Calculated properties

rhombohedral SnGeSeTe(112̄0) surface in No. 160, 8.4 Å thick; r2SCAN+rVV10; electron affinity χ 4.05 eV
AlGa₇Te₄Se₄, 2D sheet; PBEsol (remark: doubtful); electron affinity χ 3.89 eV
zinc-blende BP in F-43m, (110) surface, 19.2 Å film; PET-OMAD-S (machine-learned potential); γ_surf 2.24 J m⁻²
hexagonal tantalum diboride, Pb substitutional on Ta, 1 out of 8; r²SCAN; lattice parameter a 3.101 angstrom; c lattice constant 3.487 angstrom; avg. dopant–NN distance (12 neighbors) 2.582 angstrom; change in average atomic volume 5.864 %
monoclinic Mg₅ZnO₆(100) surface in No. 12, 4.5 Å thick; PET-OMat-S+D3(BJ) (machine-learned potential); γ_surf 2.69 J m⁻²
gray antimony (Sb), (0001) slab, 3.7 Å thick; PBEsol; E_vac − E_VBM 5.13 eV
MgAlB4 in Immm, Hg substituting for Al, 1 in 4; LDA; density of states N(E) averaged over approximately E_F ± 0.4 eV 0.173 states/eV per atom
copper(I) iodide-V, 2D sheet, layer count 3; GLLB-SC; electron band mass 0.27 m_0